Simulation summary

Sc₄BBi₂ in I4/mmm, Sb atom occupying a Bi lattice site (SbBi), 1 in 10 | N12 | density of states within about 0.4 eV of the Fermi energy: 0.630 states/eV per atom
NiSi in Pmmn, Ga atom occupying a Si lattice site (GaSi), 1 in 16 | r²SCAN | density of states within about 0.4 eV of the Fermi energy: 0.235 states/eV per atom
Y₃GaN in Pm3̄m, neutral Y vacancy defect (VY), 40-atom cell | revTPSS | density of states within about 0.4 eV of the Fermi energy: 0.376 states/eV per atom
Co2Al2Ge in P-3m1 | PBEsol | density of states within about 0.4 eV of the Fermi energy: 0.610 states/eV per atom
UAu₂ in P6/mmm, Pt atom occupying an Au lattice site (PtAu), 1 in 24 | rVV10 (remark: not the ground state) | density of states within about 0.4 eV of the Fermi energy: 1.551 states/eV per atom | near-EF spin polarization: 58.16 % | total spin magnetic moment of the cell: 25.95 μ_B | maximum local spin moment: 1.913 μ_B
TaW₂MoAs₆ in Cm | PBEsol | density of states within about 0.4 eV of the Fermi energy: 0.413 states/eV per atom
Mg2TiPd9 in P4/mmm, neutral Ti-on-Pd antisite (site 1 of 4), 48-atom cell | r²SCAN | density of states within about 0.4 eV of the Fermi energy: 0.684 states/eV per atom
Zr₅Ni₂ in C2/c | TM | density of states within about 0.4 eV of the Fermi energy: 1.161 states/eV per atom
In₃AlN₂As₂ in Pm | optB88-vdW | density of states within about 0.4 eV of the Fermi energy: 0.075 states/eV per atom
antiperovskite Co₃InN | PBEsol | density of states within about 0.4 eV of the Fermi energy: 0.787 states/eV per atom | near-EF spin polarization: -36.13 % | maximum local spin moment: 0.852 μ_B
Ru2Cl5I in Amm2, Pt substituting for Ru, 1 in 8 | HSE06 (remark: doubtful: a missing or small moment may come from starting with too little spin, or none) | density of states within about 0.4 eV of the Fermi energy: 0.385 states/eV per atom
Hf3TiN4 in C2/m, O substituting for N (site 1 of 5), 1 in 24 | PBEsol | density of states within about 0.4 eV of the Fermi energy: 0.360 states/eV per atom
Sr₃AlO in Pm3̄m, neutral Sr vacancy defect (VSr), 40-atom cell | PBEsol | density of states within about 0.4 eV of the Fermi energy: 0.724 states/eV per atom
Au₅Sn in No. 155, Re-on-Sn substitution, 1 out of 4 | r²SCAN | density of states within about 0.4 eV of the Fermi energy: 0.415 states/eV per atom
Ni₂Ge in P6₃/mmc, Sc atom occupying a Ge lattice site (ScGe), 1 in 12 | r²SCAN | density of states within about 0.4 eV of the Fermi energy: 0.552 states/eV per atom
Zr₄RhGa in I422, neutral Rh vacancy defect (VRh), 24-atom cell | PBEsol | density of states within about 0.4 eV of the Fermi energy: 1.052 states/eV per atom
fluorite-type PtAl2 in Fm-3m, Ag substituting for Pt, 1 in 8 | LAK | density of states within about 0.4 eV of the Fermi energy: 0.362 states/eV per atom
TiMo₂TaSi₄ in Pmm2, vanadium atom occupying a Mo lattice site (next to 2 Mo, 6 Si and 4 Ta), 1 in 8 | optB88-vdW | density of states within about 0.4 eV of the Fermi energy: 0.502 states/eV per atom
Nb₄Cr₄CN₃ in Amm2, neutral native C interstitial (Cᵢ), 24-atom cell | r²SCAN | density of states within about 0.4 eV of the Fermi energy: 0.374 states/eV per atom
Y₅PdAl₄ in P4/mmm, neutral C interstitial defect (Cᵢ), 40-atom cell | HSE06 | density of states within about 0.4 eV of the Fermi energy: 0.358 states/eV per atom
Ni₂Cu₂In₃ in Fmm2 | r²SCAN | density of states within about 0.4 eV of the Fermi energy: 0.382 states/eV per atom
La2AgAl7 in P4mm, Zn substituting for Al (site 4 of 5), 1 in 28 | HSE06 | density of states within about 0.4 eV of the Fermi energy: 0.250 states/eV per atom
CrZrTaC₃ in Imm2, S atom occupying a C lattice site (SC) (site 1 of 3), 1 in 15 | PBEsol | density of states within about 0.4 eV of the Fermi energy: 0.432 states/eV per atom | near-EF spin polarization: 18.74 % | total spin magnetic moment of the cell: 8.024 μ_B | maximum local spin moment: 1.872 μ_B
Sc₂CS in R3̄m | v2-sregTM | density of states within about 0.4 eV of the Fermi energy: 0.068 states/eV per atom